Calculated properties

orthorhombic sulfur(IV) oxide (P212121, No. 19), strained +4.5% in shear between [001] and [010] | r2SCAN+D3(BJ) | strain energy: 0.989 meV/atom | tangential stress: 0.406 GPa
rhombohedral Te2P2S (R-3m, No. 166) | rVV10 | atomic volume: 24.4 Å³ per atom
tetragonal Lu2PtAg (P4/mmm, No. 123) | HISS | calculated energy gap: 0.00 eV
tetragonal MoWO5 (I4mm, No. 107) | r²SCAN | K0: 157 GPa
rhombohedral Ti7NbC4 (R3m, No. 160) | GFN1-xTB (tight binding) | K0: 199 GPa
Ca3AlO (Pm-3m), -0.5% uniaxial strain along [110] | HSE06 | calculated energy gap: 0.00 eV
Ag3AuS2 (R32) | PBEsol | direction-averaged hole mass mh (harmonic mean): 0.823 m₀ | G_VRH: 5.92 GPa | Young's modulus (Voigt–Reuss–Hill average): 17.16 GPa | single-crystal elastic constant C11: 81.63 GPa | single-crystal elastic constant C12: 63.94 GPa
tetragonal B2NP (P-4m2, No. 115), -2% equibiaxial strain in (001) | WC | atomic volume: 8.4 Å³ per atom
tetragonal cadmium indium oxide (P-42m, No. 111) | HSE06 | lowest optical phonon frequency at Γ (imaginary shown as negative): 81.17 cm^-1
tetragonal Ba3Ti2Te6 (I4/mmm, No. 139) | LDA | calculated energy gap: 0.00 eV
ScAlN2 (P4/mmm), +1.2% biaxial strain in the (001) plane | DD-r2SCANH | calculated energy gap: 1.87 eV
triclinic Lu5ScWO12 (P1, No. 1) | PET-OMAD-S (machine-learned potential) | K0: 121 GPa